{"compound": "HgSn7Se14", "space_group": "R-3", "method": "r2SCAN+rVV10", "average volume per atom [Å³ per atom]": 26.8}
{"compound": "LiNbN2", "space_group": "I-42d", "method": "DFT (r2SCAN)", "average volume per atom [Å³ per atom]": 13.1}
{"compound": "(112) TaGa2Al surface", "space_group": "I-4m2", "method": "RPBE", "RPBE adsorption energy of C [eV]": 2.35}
{"compound": "(102) BaNi2Ge2 surface", "space_group": "I4/mmm", "system": "without spin polarization", "method": "r2SCAN+rVV10", "E_vac − E_F [eV]": 3.85}